We ran r2SCAN with HSE06 band edges on the Pt interstitial in zinc-blende AlP (space group F-43m, #216) (chemical potentials referenced to the elemental phases) (remark: a lower state may be missing; not checked against measurements) and found that its defect formation enthalpy with the Fermi energy at midgap is 1.37 eV and its equilibrium charge state for a mid-gap Fermi level is 0.00 e.